Computed values

CaMg5P4 in No. 164 was studied in PET-OMAD-S (machine-learned potential) (remark: without LO-TO splitting), where its highest-frequency Γ mode without LO–TO splitting equals 335 cm⁻¹.

Within MACE-MPA-0+D3(BJ) (machine-learned potential), Al2Ga2SbAs3 in Pmm2 (remark: without LO-TO splitting) is found to have a highest-frequency Γ mode without LO–TO splitting of 347 cm⁻¹.

Sn3Ge5 in No. 115 (+1.5% biaxial strain in the (110) plane, other dimensions held) was studied in PET-MAD-S 1.6 (machine-learned potential) (remark: without LO-TO splitting), where its highest-frequency Γ mode without LO–TO splitting equals 245 cm⁻¹.

Within HSE12s, W2P in No. 140 (remark: without LO-TO splitting) is found to have a highest-frequency Γ mode without LO–TO splitting of 411 cm⁻¹.